{"compound": "Al4TaC4", "space_group": "P-3m1", "method": "DFT (PBE)", "DOS within ~0.4 eV of E_F [states/eV per atom]": 0.112}